Simulation summary

optB88-vdW//r²SCAN+rVV10 predicts that the reaction O-[C3H9Si]* + Hf(MeCp)2Me2 → O-Hf(MeCp)2Me* + [C3H9Si]Me (Hf(MeCp)2Me2 = dimethylbis(methylcyclopentadienyl)hafnium) at a full inhibitor layer of (dimethylamino)trimethylsilane (bound by SiMe3(NMe2) + H* → SiC3H9* + C2H7N; 2.8 per nm²), less one molecule per cell, on amorphous SiO$_2$ with 4.1×10¹⁴ OH/cm² (slab cell with a surface area of 1.45 nm²) (remark: not checked against measurements; a higher saddle may lie on the way; from a constrained structure, not a true saddle; one patch of a glass that a learned potential made; the slab has a lower form) has an E$_{TS}$ relative to the separated reactants of 2.36 eV and a barrier height measured from the adsorbed state of 3.49 eV. optB88-vdW//r²SCAN+rVV10 predicts that the reaction RuO4 → RuO3* + O* at a full inhibitor layer of trichloro(propyl)silane (bound by Si(nPr)Cl3 → SiC3H7Cl* + 2 Cl*; 1.3 per nm²), less one molecule per cell, on Ru(0001) (clean surface) (slab cell with a surface area of 1.57 nm²) (remark: not checked against measurements; from a constrained structure, not a true saddle; its electronic state is in doubt) has an E$_{TS}$ relative to the separated reactants of -4.71 eV and a change in transition-state energy on inhibition, inhibited minus uninhibited, most favourable site on each surface of -0.15 eV. optB88-vdW//r²SCAN+rVV10 gives the reaction Ru(tmm)(CO)3 → Ru(tmm)(CO)2* + CO (Ru(tmm)(CO)3 = tricarbonyl(trimethylenemethane)ruthenium) at a full inhibitor layer of (dimethylamino)trimethylsilane (bound by SiMe3(NMe2) + H* → SiC3H9* + C2H7N; 3.0 per nm²) on hydroxylated monoclinic ZrO2(-111), with 4.5 bridging OH per nm² (1.33 nm² cell) (remark: not checked against measurements; from a constrained structure, not a true saddle) an E$_{TS}$ relative to the separated reactants of 3.48 eV, a barrier height measured from the adsorbed state of 4.07 eV and a change in transition-state energy on inhibition, inhibited minus uninhibited, most favourable site on each surface of 2.85 eV. r²SCAN+rVV10 predicts that the reaction O-H* + MoCl5 → O-MoCl4* + HCl at a full inhibitor layer of bis(dimethylamino)dimethylsilane (bound by SiMe2(NMe2)2 + H* → SiC4H12N* + C2H7N; 1.4 per nm²) on Cu$_2$O(100) surface bearing 5.6 bridging OH groups per nm², representing the native oxide of copper (slab cell with a surface area of 1.43 nm²) (remark: not checked against measurements; an unconfirmed saddle) has an E$_{TS}$ relative to the separated reactants of -1.69 eV, a barrier height measured from the adsorbed state of 0.82 eV and a change in transition-state energy on inhibition, inhibited minus uninhibited, most favourable site on each surface of 0.55 eV. HSE06-D3(BJ)//r²SCAN+rVV10 predicts that the reaction Mo(CO)6 → Mo(CO)5* + CO at a full inhibitor layer of ethanethiol (bound by EtSH + OH* → C2H5S* + H2O; 4.5 per nm²) on amorphous Al2O3 with 7.2 OH per nm² (1.11 nm² cell) (remark: not checked against measurements; from a constrained structure, not a true saddle; one patch of a glass that a learned potential made; the slab has a lower form) has an E$_{TS}$ relative to the separated reactants of 2.29 eV and a barrier height measured from the adsorbed state of 2.84 eV. optB88-vdW//r²SCAN+rVV10 predicts that the reaction SiH2(NEt2)2 → C8H21N2Si* + H* (by C-H scission; SiH2(NEt2)2 = bis(diethylamino)silane) at a full inhibitor layer of (dimethylamino)trimethylsilane (bound by SiMe3(NMe2) → SiC5H14N* + ½ H2; 2.0 per nm²) on Mo(110) (clean surface) (slab cell with a surface area of 1.54 nm²) (remark: not checked against measurements; the inhibitors move aside, over an unknown barrier) has an E$_{TS}$ relative to the separated reactants of 0.34 eV, a barrier height measured from the adsorbed state of 1.13 eV, a change in transition-state energy on inhibition, inhibited minus uninhibited, most favourable site on each surface of 2.77 eV and a ΔE, separated reactants → adsorbed products of -0.69 eV. rev-vdW-DF2//r²SCAN+rVV10 gives the reaction [C2H5O]* + Mo(PhEt)2 → [C2H5O]Mo(PhEt)* + PhEt (Mo(PhEt)2 = bis(ethylbenzene)molybdenum) at a full inhibitor layer of ethanol (bound by EtOH → C2H5O* + ½ H2; 6.7 per nm²), less one molecule per cell, on W(110) (clean surface) (slab cell with a surface area of 1.48 nm²) (remark: not checked against measurements; from a constrained structure, not a true saddle; the reference layer relaxed to a lower form) an E$_{TS}$ relative to the separated reactants of 2.74 eV and a barrier height measured from the adsorbed state of 3.16 eV. optB88-vdW//r²SCAN+rVV10 predicts that the reaction N-H* + HfCp(NMe2)3 → N-Hf(C5H5)(NMe2)2* + HNMe2 (HfCp(NMe2)3 = (cyclopentadienyl)tris(dimethylamido)hafnium) at a full inhibitor layer of acetic acid (bound by AcOH + NH2* → C2H3O2* + NH3; 4.3 per nm²), less one molecule per cell, on amorphous Si3N4 with 4.3 NH2 and 4.3 NH per nm² (1.16 nm² cell) (remark: not checked against measurements; its edge-sharing tetrahedra may be unusually reactive; one patch of a glass that a learned potential made; the slab has a lower form) has an E$_{TS}$ relative to the separated reactants of 0.28 eV, a barrier height measured from the adsorbed state of 1.43 eV, a change in transition-state energy on inhibition, inhibited minus uninhibited, most favourable site on each surface of 0.89 eV, a ΔE, separated reactants → adsorbed products of -0.30 eV and an overall energy change of reaction from isolated reactants to isolated products of -1.01 eV. r²SCAN+rVV10 gives the reaction O-H* + HfCl4 → O-HfCl3* + HCl at a full inhibitor layer of butylphosphonic acid (bound by BuPO3H2 + OH* → PC4H10O3* + H2O; 3.3 per nm²), less one molecule per cell, on amorphous HfO$_2$ with 6.7×10¹⁴ OH/cm² (slab cell with a surface area of 1.19 nm²) (remark: not checked against measurements; an unconfirmed saddle; one patch of a glass that a learned potential made) an E$_{TS}$ relative to the separated reactants of -1.60 eV, a barrier height measured from the adsorbed state of 0.24 eV and a change in transition-state energy on inhibition, inhibited minus uninhibited, most favourable site on each surface of 0.04 eV. r²SCAN+rVV10 predicts that the reaction MoCl5 → MoCl4* + Cl* at a full inhibitor layer of butanal (bound by butanal → C4H7O* + ½ H2; 5.6 per nm²), less one molecule per cell, on bare TiN(100) (1.78 nm² cell) (remark: not checked against measurements; from a constrained structure, not a true saddle) has an E$_{TS}$ relative to the separated reactants of -1.45 eV and a change in transition-state energy on inhibition, inhibited minus uninhibited, most favourable site on each surface of 4.18 eV. HSE06-D3(BJ)//r²SCAN+rVV10 predicts that the reaction [C5H5N]H* + Ru(EtCp)2 → [C5H5N]Ru(EtCp)* + EtCpH (Ru(EtCp)2 = bis(ethylcyclopentadienyl)ruthenium) at a full inhibitor layer of pyridine (bound by pyridine + H* → C5H6N*; 1.4 per nm²), less one molecule per cell, on amorphous TiO2 with 4.1 OH per nm² (1.46 nm² cell) (remark: not checked against measurements; one patch of a glass that a learned potential made) has an E$_{TS}$ relative to the separated reactants of 1.16 eV, a barrier height measured from the adsorbed state of 2.29 eV, a ΔE, separated reactants → adsorbed products of 0.31 eV and an overall energy change of reaction from isolated reactants to isolated products of 0.86 eV. optB88-vdW//r²SCAN+rVV10 predicts that the reaction [CH3O3S]* + Ru(tmm)(CO)3 → [CH3O3S]Ru(tmm)(CO)2* + CO (Ru(tmm)(CO)3 = tricarbonyl(trimethylenemethane)ruthenium) at a full inhibitor layer of methanesulfonic acid (bound by MeSO3H → CH3SO3* + ½ H2; 5.4 per nm²), less one molecule per cell, on bare Cu(111) (1.48 nm² cell) (remark: not checked against measurements; the reference layer relaxed to a lower form) has an E$_{TS}$ relative to the separated reactants of 1.02 eV, a barrier height measured from the adsorbed state of 1.77 eV, a ΔE, separated reactants → adsorbed products of 0.51 eV and an overall energy change of reaction from isolated reactants to isolated products of 0.85 eV. rev-vdW-DF2 on r²SCAN+rVV10 geometries gives the reaction Ta-O + H2O → Ta-OH + H-O of one molecule with one Ta-O bond in a-Ta$_2$O$_5$ (attack on Ta bonded to 6 O, cleaving one 1.92 Å bond to O that bridges 2 Ta at 143°, site chosen for low product energy) (remark: barely checked against measurements; a learned potential made the glass; probably about 0.2 eV too low, to judge by coupled cluster on molecules; the search is unsure in glasses with a metal; the attacked bond doesn't fully break) an E$_{TS}$ (vs. free gas + empty glass) of 0.52 eV.